Formula	System	Functional	Remark	ΔE_diss(0 K) [eV]
gas-phase dissociation Hdmae⁺ → NMe2⁺ (rearranged) + CH2CH2OH	parent molecule: 2-dimethylaminoethanol	ωB97M-V//ωB97X-D3(BJ)	not checked against measurements	1.55
gas-phase dissociation YCl2(NHtBu)⁻ → YCl(NHtBu)⁻ + Cl	-	ωB97M-V//ωB97X-D3(BJ)	not checked against measurements	5.25
gas-phase dissociation V(O)Et3⁺ (rearranged) → V(O)Et2⁺ + C2H5	-	ωB97M-V//ωB97X-D3(BJ)	not checked against measurements	2.82
the gas-phase dissociation Ru(NH2)(hfac)(CO)2⁺ → Ru(NH2)(hfac)(CO)⁺ + CO	hfac: hexafluoroacetylacetonato	ωB97M-V//ωB97X-D3(BJ)	not checked against measurements	1.43
gas-phase dissociation Pt(CO)3(SMe2)⁻ (in loosely held pieces) → Pt(CO)2(SMe2)⁻ + CO	-	ωB97M-V//ωB97X-D3(BJ)	not checked against measurements	1.26
gas-phase dissociation TeCl(NEt2)⁻ → Te(NEt2) + Cl⁻	-	ωB97M-V//ωB97X-D3(BJ)	not checked against measurements	0.64
gas-phase dissociation SnCpMe3⁻ (rearranged) → SnCpMe2⁻ + CH3	-	ωB97M-V//ωB97X-D3(BJ)	not checked against measurements	0.85
gas-phase dissociation SeCl(NEt2)⁻ (in loosely held pieces) → SeCl + NEt2⁻	-	ωB97M-V//ωB97X-D3(BJ)	not checked against measurements	3.37